Computed values

## Ni2Zn (space group #164)
DFT (r2SCAN) results
interband ε2 (3 eV): 8.5
interband ε2 (5 eV): 7.5